Calculated properties

Task: estimate the DFT-r2SCAN result for LiMgAlH6 (P321, no. 150).
Answer: r2SCAN gap without SOC 4.06 eV

Task: estimate the DFT-r2SCAN result for C8H9N3O3 (P2_1, no. 4).
Answer: r2SCAN gap without SOC 1.60 eV

Q: What does DFT-r2SCAN give for Ba4In2Se2S5 (P4/mbm)?
A: The r2SCAN gap without SOC is 2.67 eV.

Task: estimate the DFT-r2SCAN result for MgHF3 (P2_1/m, no. 11).
Answer: r2SCAN gap without SOC 8.17 eV

Task: estimate the DFT-r2SCAN result for Na5CuO2Se (P4/mmm, no. 123).
Answer: r2SCAN gap without SOC 1.93 eV

Task: estimate the DFT-r2SCAN result for Sr2ZrF8 (I-42m, no. 121).
Answer: r2SCAN gap without SOC 7.25 eV

Task: estimate the DFT-r2SCAN result for Tl5Te2Cl (I4/mcm).
Answer: r2SCAN gap without SOC 0.17 eV

Q: What does DFT-r2SCAN give for Ru2ZrGe (Fm-3m, no. 225)?
A: The r2SCAN gap without SOC is 0.12 eV.

Task: estimate the DFT-r2SCAN result for TlNbOI4 (C2, no. 5).
Answer: r2SCAN gap without SOC 0.66 eV

Task: estimate the DFT-r2SCAN result for C10H9O3N2Cl·H2O (P1).
Answer: r2SCAN gap without SOC 3.01 eV

Task: estimate the DFT-r2SCAN result for ZnTeO4 (P2/c, no. 13).
Answer: r2SCAN gap without SOC 1.49 eV

Q: What does DFT-r2SCAN give for La2GeS5 (P21/c)?
A: The r2SCAN gap without SOC is 2.39 eV.

Q: What does DFT-r2SCAN give for C8H7BrO2 (P2_1, no. 4)?
A: The r2SCAN gap without SOC is 3.02 eV.

Task: estimate the DFT-r2SCAN result for Ra2PbThO6 (R-3).
Answer: r2SCAN gap without SOC 2.77 eV

Q: What does DFT-r2SCAN give for Pb2BrF3 (C2/m, no. 12)?
A: The r2SCAN gap without SOC is 4.07 eV.

Q: What does DFT-r2SCAN give for C14H13IN2O3 (P-1, no. 2)?
A: The r2SCAN gap without SOC is 2.39 eV.